Simulation summary

Si(100)-(2×1), with one H on each dimer atom, etch step F2(g) → F (on a further Si and a further Si) + F (on the site's neighbour Si), with the surface's Si-Si parted (the first reaction of F2 near the Si-Si back bond of (*Si)2(*SiH)SiH; biaxially strained by +2%), 1.23 nm² cell by r2SCAN+rVV10 -> change in the cell's outward dipole (with the products adsorbed, from the surface before the step) -0.03 e Å
filled skutterudite Co4SnSb12, r2SCAN structure by HSE06 + Boltzmann transport with a constant mean free path (remark: the same calculation in r2SCAN missed its lab check) -> apparent carrier density from the size of the mean Hall coefficient at 295 K 1.66 ×10²² cm⁻³, Hall mobility at 295 K per nm of mean free path 1.38 cm²/(V s)
reaction Co(Me-amd)2* → Co(CH3NC(CH3)NCH2)(Me-amd)* + H* on Co(0001), Me-amd: N,N'-dimethylacetamidinate by rev-vdW-DF2 (remark: this method missed its lab check) -> activation barrier from the adsorbed reactant 0.66 eV, energy of the transition state relative to the gas-phase reactant -2.80 eV
gas-phase reaction PCl2(NHtBu) → PCl2 + NHtBu by PBE0-D3(BJ) -> P-N distance to the leaving ligand in the reactant 1.657 Å, total Wiberg-Mayer bond order to the leaving ligand 1.05, relaxed force constant of the bond that breaks 445 N/m, Bader charge on the leaving ligand in the reactant -0.64 e, electronic dissociation energy to unrelaxed fragments 337 kJ/mol
diamond-cubic Ge (Fd-3m), O–S defect pair (O_i–S_Ge), at the measured lattice, charge +2, atom: Ge with 1 O at 1.76 Å, 2 Ge at 2.44 Å and 1 S at 2.45 Å, 1.8 Å from the defect by r2SCAN ΔSCF (remark: such values missed their lab check; one k-point can split like atoms by about 0.3 eV; less sure, as charge may have moved towards the hole) -> final-state (screening) part of the Ge 2p shift (relative to the perfect crystal) 0.29 eV
gas-phase reaction Hf(OEt)4 + NH3 → Hf(NH2)(OEt)3 + EtOH by PBE0-D3(BJ) -> magnitude of the transition state's imaginary frequency 128 cm-1, N-H distance in the transition state (breaking bond) 1.553 Å, Hf-O distance in the transition state (breaking bond) 2.258 Å, O-H distance in the transition state (forming bond) 1.049 Å, Hf-N distance in the transition state (forming bond) 2.209 Å
P21/c monoclinic Hf0.5Zr0.5O2 with 6.25% La and 3.12% Si cation-site substitution and 1.56% compensating O-site vacancies, stress-free, one quasi-random Zr15Hf14La2SiO63 cell by r2SCAN+rVV10 -> effective coordination number of Si 4.0, mean bond length of Si 1.673 Å, effective coordination number of O 3.1, mean bond length of O 2.105 Å
bixbyite In2O3 (Ia-3), H–C defect pair (H_i–C_O), charge +1, atom: In with 1 C at 2.09 Å and 5 O at 2.11 to 2.57 Å, 2.1 Å from the defect by PBEsol ΔSCF on r2SCAN geometries (remark: such values missed their lab check, which had only other elements) -> core-level In 3d binding-energy shift (relative to the same site in the perfect crystal) 0.05 eV, core-level In 3d binding-energy shift (relative to the mean over In's sites in the perfect crystal) 0.06 eV